DFT results

scheelite-type RbIO₄ by DFT-r2SCAN → energy of formation -0.79 eV per atom
monoclinic Nb₉Se (P2₁/m) by r2SCAN+rVV10 → energy of formation -0.17 eV per atom
TlAgHgO2 (C2/c) by r2SCAN+rVV10 → net moment 0.00 μB per atom
ScCrBr6 (P-31c) by DFT-HSE06 → calculated band gap 3.24 eV
orthorhombic RbAuS (Cmcm) by DFT-HSE06 → calculated least direct gap 3.10 eV, density 5.48 g/cm³, energy above competing phases -28 meV/atom
RbMo2Br7 (C2) by r2SCAN+rVV10 → largest atomic moment 2.11 μB, magnetisation 0.24 T
hexagonal RhSn (P6₃/mmc) by the RPA on formation and cohesion (on PBEsol's orbitals) → cohesive energy by the RPA 4.76 eV per atom
trigonal Li₂NbF₆ (P-31m) by DFT-PBE → net moment 0.00 μB per atom
orthorhombic Mn₄PN₅ (C222) by DFT-r2SCAN → volume 10.9 Å³ per atom
rhombohedral Na₃SbS₄ (R3c) by DFT-r2SCAN → calculated band gap 2.39 eV
tetragonal RbSrAs (P4/nmm), start: HSE06 by G0W0@HSE06 → least direct gap by G0W0 from HSE06 2.31 eV, excess of the least direct gap over the band gap by G0W0 from HSE06 0.16 eV
orthorhombic MgAl₃SiAs₅ (C222₁) by DFT-r2SCAN → volume 23.1 Å³ per atom
tetragonal Na₆TaNbSe₈ (P-4) by DFT-HSE06 → net moment 0.00 μB per atom
NiAuSb2 (P-3m1) by DFT-r2SCAN → shear modulus 28.1 GPa, Young's modulus 77 GPa
tetragonal KNi₄Te₂Se₂ (I4/mmm) by DFT-r2SCAN → largest atomic moment 0.75 μB, magnetisation 0.00 T, size of the spin polarisation at Fermi level 0.0 %, lead of parallel spins over the best other order -6 meV per magnetic atom
monoclinic MgBe₂Se₃ (Cc) by r2SCAN+rVV10 → volume 19.7 Å³ per atom